{"compound": "bare RuO2(110)", "system": "etch step *OH + *OH → *O + H2O(g) (H2O forming from OH and a neighbouring OH; once the site has reacted with 2 HCl), 1.18 nm² cell", "method": "r2SCAN+rVV10", "remark": "r2SCAN+rVV10's magnetism here may be an artefact", "r(O-H) at the TS, bond formed [Å]": 1.31, "O-H separation at the saddle point (bond broken in the reaction) [Å]": 1.20, "O–Ru distance at the saddle point, shorter of two bonds broken by the reaction [Å]": 2.06, "O–Ru distance at the saddle point, longer of two bonds broken by the reaction [Å]": 3.07, "lower bound on the magnitude of the transition-state imaginary frequency [cm-1]": 1432}